Simulation summary

Q: What does PBEsol give for Cu2MnGaTe4 in I-4 (-0.8% biaxial strain in the (001) plane)?
A: The perpendicular strain ε⊥ along the (001) normal is 1.129 %.

Task: estimate the PBE result for Ta3W2Cr3N4 in P4mm, #99 (-1.2% biaxial strain in the (001) plane).
Answer: perpendicular strain ε⊥ along the (001) normal 0.832 %

Q: What does PBEsol give for Cu2CoMnO4 in I-4m2 (+0.5% biaxial strain in the (001) plane)?
A: The perpendicular strain ε⊥ along the (001) normal is -0.695 %.

Q: What does PBEsol give for MnCoAs in P4/nmm, #129 (+1% biaxial strain in the (001) plane)?
A: The perpendicular strain ε⊥ along the (001) normal is -0.573 %.

Q: What does PBEsol give for BaNi2PAs in I4mm, #107 (+0.5% biaxial strain in the (001) plane)?
A: The perpendicular strain ε⊥ along the (001) normal is -0.667 %.

Task: estimate the LDA result for CaHfNi2C2 in P-4m2 (-1% biaxial strain in the (001) plane).
Answer: perpendicular strain ε⊥ along the (001) normal 0.577 %

Q: What does PBEsol give for FePt2Ni3 in P4/mmm, #123 (-1% biaxial strain in the (001) plane)?
A: The perpendicular strain ε⊥ along the (001) normal is 1.313 %.

Q: What does PBEsol give for Mg2CdZnO4 in P4/mmm (+3% biaxial strain in the (001) plane)?
A: The perpendicular strain ε⊥ along the (001) normal is -2.458 %.

Q: What does PBEsol give for Pb2ZrTiO6 in I4/m, #87 (-1.2% biaxial strain in the (001) plane)?
A: The perpendicular strain ε⊥ along the (001) normal is 0.977 %.

Q: What does PBEsol give for In2Fe2CSe in P4mm (-0.8% biaxial strain in the (001) plane)?
A: The perpendicular strain ε⊥ along the (001) normal is 0.841 %.

Q: What does PBEsol give for RbLaAu4O8 in I-4, #82 (-1.2% biaxial strain in the (001) plane)?
A: The perpendicular strain ε⊥ along the (001) normal is 0.912 %.

Task: estimate the PBE result for V2AlO4 in I41/amd (-1.5% biaxial strain in the (001) plane).
Answer: perpendicular strain ε⊥ along the (001) normal 1.363 %

Q: What does PBEsol give for SnPtS2Te2 in P2/m, #10 (-0.75% biaxial strain in the (001) plane)?
A: The perpendicular strain ε⊥ along the (001) normal is 0.544 %.

Task: estimate the PBEsol result for ScInSe3 in I-4m2 (+1.5% biaxial strain in the (001) plane).
Answer: perpendicular strain ε⊥ along the (001) normal -0.764 %

Q: What does PBEsol give for LiLaSb2 in P4/nmm (-1.5% biaxial strain in the (001) plane)?
A: The perpendicular strain ε⊥ along the (001) normal is 2.130 %.

Task: estimate the LDA result for Cs2RbTaO8 in I-42m, #121 (+2% biaxial strain in the (001) plane).
Answer: perpendicular strain ε⊥ along the (001) normal -1.246 %

Task: estimate the PBEsol result for InGa2Al2As5 in I-4m2, #119 (+3% biaxial strain in the (001) plane).
Answer: perpendicular strain ε⊥ along the (001) normal -3.136 %

Q: What does LDA give for Hf2TiSiO8 in I-4m2, #119 (+1% biaxial strain in the (001) plane)?
A: The perpendicular strain ε⊥ along the (001) normal is -0.634 %.

Q: What does PBEsol give for Ti3Ta2Ru4Cu in P4mm, #99 (+1.6% biaxial strain in the (001) plane)?
A: The perpendicular strain ε⊥ along the (001) normal is -1.531 %.

Q: What does PBEsol give for SiGe5N8 in I-4, #82 (-0.75% biaxial strain in the (001) plane)?
A: The perpendicular strain ε⊥ along the (001) normal is 0.890 %.

Q: What does PBEsol give for TiMoIr3Co3 in P-4m2, #115 (-1% biaxial strain in the (001) plane)?
A: The perpendicular strain ε⊥ along the (001) normal is 0.899 %.

Task: estimate the r2SCAN result for Ti4NbN5 in I4/m, #87 (+3% biaxial strain in the (001) plane).
Answer: perpendicular strain ε⊥ along the (001) normal -1.401 %

Task: estimate the LDA result for Pb2AlNbO6 in P4/mmm (+1.5% biaxial strain in the (001) plane).
Answer: perpendicular strain ε⊥ along the (001) normal -1.112 %

Task: estimate the PBE result for Fe3Co2Ni in P4/mmm (+1.5% biaxial strain in the (001) plane).
Answer: perpendicular strain ε⊥ along the (001) normal -2.330 %

Task: estimate the PBE+D3(BJ) result for AlPS4 in P-42c, #112 (+2% biaxial strain in the (001) plane).
Answer: perpendicular strain ε⊥ along the (001) normal -2.755 %

Q: What does PBEsol give for HfTiVN3 in I4mm, #107 (-2.4% biaxial strain in the (001) plane)?
A: The perpendicular strain ε⊥ along the (001) normal is 1.147 %.

Task: estimate the r2SCAN result for Sn2GeC in P-4m2, #115 (+1% biaxial strain in the (001) plane).
Answer: perpendicular strain ε⊥ along the (001) normal -0.814 %

Task: estimate the PBE result for SnSi2Ge3 in I-4m2 (+1.5% biaxial strain in the (001) plane).
Answer: perpendicular strain ε⊥ along the (001) normal -1.114 %

Q: What does PBEsol give for H4Pb2CuO4Cl2 in P4mm (-1% biaxial strain in the (001) plane)?
A: The perpendicular strain ε⊥ along the (001) normal is 0.801 %.

Task: estimate the r2SCAN result for ThIr2Si2 in P4/nmm, #129 (-1.5% biaxial strain in the (001) plane).
Answer: perpendicular strain ε⊥ along the (001) normal 1.504 %

Task: estimate the PBEsol result for NaKNiF4 in I4mm, #107 (-1.2% biaxial strain in the (001) plane).
Answer: perpendicular strain ε⊥ along the (001) normal 0.746 %

Q: What does PBEsol give for RuNiAl2 in P4/mmm, #123 (+2% biaxial strain in the (001) plane)?
A: The perpendicular strain ε⊥ along the (001) normal is -1.363 %.